| Crystal | Symmetry | Case | Functional | Remark | Maximum zone-center phonon frequency (no LO-TO splitting) [1/cm] |
|---|---|---|---|---|---|
| InGa2As3 | Imm2 | - | GFN1-xTB (tight binding) | without LO-TO splitting | 253 |
| Zn4GeSiO8 | P3m1 | - | SevenNet-0 (machine-learned potential) | without LO-TO splitting | 875 |
| WMoSe4 | P-6m2 | +4.5% biaxial strain in the (0001) plane | PET-OMat-S+D3(BJ) (machine-learned potential) | without LO-TO splitting | 330 |
| LuY intermetallic | R-3m | - | SevenNet-l3i5 (machine-learned potential) | without LO-TO splitting | 87 |